## In₂Se₃Si (space group P-1, no. 2)
r2SCAN+rVV10 results
crystal density: 4.96 g cm⁻³
energy relative to competing phases: 149 meV per atom
E_coh per atom: 3.47 eV per atom

## Bi2MgSe4 (space group P4122)
r²SCAN results
crystal density: 6.56 g cm⁻³
energy relative to competing phases: 67 meV per atom
E_coh per atom: 3.00 eV per atom